DFT results

With HSE06 on r2SCAN geometries, we obtain for a Zn atom (bonded to 4 O; 2.63 Å from the defect) at interstitial H (charge -1; as H on metal; nearest metals In at 1.9 Å, Ga at 2.0 Å, Zn at 2.6 Å, Ga at 3.1 Å and Zn at 3.4 Å) in glassy InGaZnO4 (remark: such values missed their lab check; a learned potential made the glass; usually not the lowest form at this charge) a quadrupole coupling C_Q of ⁶⁷Zn of 17.9 MHz.